Within ωB97M-V/SMD//B3LYP-D4, the aqueous cleavage of the Si-O bond of Si(OSiH3)(OH)2-OH (a cluster model of SiO2) by F⁻ (3 further explicit waters, etchant at 1 mol/L, an alternative to the lowest path found, associative path) (remark: this method missed its lab check) is found to have a ΔG‡ at 25 °C (maximum rise in G from the reactants or any prior minimum) of 86.2 kJ mol⁻¹.
the aqueous SiH3-GeH3 + OH⁻ reaction (Si–Ge cleavage, SiGe cluster model) (3 further explicit waters, etchant at 1 mol/L, associative path) was studied in LC-ωPBE-D3(BJ)/SMD//B3LYP-D4 (remark: this method missed its lab check; ωB97M-V's barriers for Ge and SiGe are far above those from measured etch rates), where its ΔG‡ at 25 °C (maximum rise in G from the reactants or any prior minimum) equals 58.7 kJ mol⁻¹ and its log10(k_Eyring/s⁻¹) per bond at 25 °C with 1 mol/L etchant equals 2.5.